{"formula": "SrPd2SiAs", "sg": "I4mm", "xc": "DFT-PBEsol", "minimum optical phonon frequency ω_min at the Γ point (imaginary modes negative) [1/cm]": 79.13, "phonon-induced electrical resistivity parallel to the basal plane at room temperature [μΩ·cm]": 39.64, "c-axis electron-phonon resistivity at room temperature [μΩ·cm]": 15.05, "electron-phonon coupling parameter": 0.470, "conduction-electron mean free path at room temperature [nm]": 5.853}
{"formula": "KCl2", "sg": "I4/mmm", "case": "keeping the RbCl2 lattice", "xc": "MACE-MPA-0 (machine-learned potential)", "minimum optical phonon frequency ω_min at the Γ point (imaginary modes negative) [1/cm]": 30.16}
{"formula": "lutetium niobate", "sg": "F-43m", "xc": "DFT-HSE06", "minimum optical phonon frequency ω_min at the Γ point (imaginary modes negative) [1/cm]": 55.71}
{"formula": "GaSrN", "sg": "P4/nmm", "case": "uniaxial strain ∥ [100]: -3%, transverse dimensions constant", "xc": "DFT-HSE06", "minimum optical phonon frequency ω_min at the Γ point (imaginary modes negative) [1/cm]": 60.96}
{"formula": "Rh2BaSb2", "sg": "I4/mmm", "xc": "PET-OMat-S (machine-learned potential)", "minimum optical phonon frequency ω_min at the Γ point (imaginary modes negative) [1/cm]": 74.05}
{"formula": "NbV4B4", "sg": "I4/m", "case": "keeping the V4NbC4 lattice", "xc": "DFT-PBEsol", "minimum optical phonon frequency ω_min at the Γ point (imaginary modes negative) [1/cm]": 151.7}
{"formula": "AuIn2", "sg": "Fm-3m", "case": "+1.5% uniaxial strain along [110], other dimensions held", "xc": "SOGGA11", "minimum optical phonon frequency ω_min at the Γ point (imaginary modes negative) [1/cm]": 114.5}
{"formula": "AlNi2Mo", "sg": "P4/mmm", "xc": "DFT (LDA)", "minimum optical phonon frequency ω_min at the Γ point (imaginary modes negative) [1/cm]": 170.2}
{"formula": "In6AsSb5", "sg": "P3m1", "xc": "PET-OMAD-S (machine-learned potential)", "minimum optical phonon frequency ω_min at the Γ point (imaginary modes negative) [1/cm]": 22.94, "mean phonon thermal conductivity κph at a temperature of 300 K [W m⁻¹ K⁻¹]": 7.927, "phonon thermal conductivity κph in the plane normal to c at room temperature [W m⁻¹ K⁻¹]": 8.042, "κph ∥ c at room temperature [W m⁻¹ K⁻¹]": 7.698, "average κL at room temperature (isotopically pure) [W m⁻¹ K⁻¹]": 7.956}
{"formula": "In2YRbF6", "sg": "R3", "case": "under 3 GPa", "xc": "DFT-HSE06", "minimum optical phonon frequency ω_min at the Γ point (imaginary modes negative) [1/cm]": 30.52}
{"formula": "CuIr2", "sg": "I4/mmm", "xc": "PET-OMAD-S (machine-learned potential)", "minimum optical phonon frequency ω_min at the Γ point (imaginary modes negative) [1/cm]": 138.5}
{"formula": "monoclinic lutetia", "sg": "C2/m", "xc": "DFT-r2SCAN", "minimum optical phonon frequency ω_min at the Γ point (imaginary modes negative) [1/cm]": 65.81}
{"formula": "InNaLi2Cl6", "sg": "R3", "case": "under biaxial strain of -2.4% in the (10-10) plane", "xc": "DFT-PBEsol", "minimum optical phonon frequency ω_min at the Γ point (imaginary modes negative) [1/cm]": 88.60}
{"formula": "TiIrAgGa", "sg": "F-43m", "xc": "DFT-PBEsol", "minimum optical phonon frequency ω_min at the Γ point (imaginary modes negative) [1/cm]": 84.29}
{"formula": "tantala", "sg": "Pmmn", "xc": "HSE06+D3(BJ)", "minimum optical phonon frequency ω_min at the Γ point (imaginary modes negative) [1/cm]": 22.10}
{"formula": "Sr6AsN", "sg": "C2/m", "xc": "HISS", "minimum optical phonon frequency ω_min at the Γ point (imaginary modes negative) [1/cm]": 54.29}